{"formula": "NiAl", "sg": "Pm3̄m", "case": "scandium diffusion by exchange with a vacancy, occupying the Ni lattice site, associated with a missing Ni atom", "xc": "DFT (r2SCAN)", "μ(Sc) at the transition state [μB]": 0, "relaxation volume ΔV_rel at the transition state [Å^3]": 17.3, "closest Sc-Al contact in the saddle-point configuration [Å]": 2.65, "closest Sc-Ni contact in the saddle-point configuration [Å]": 2.79}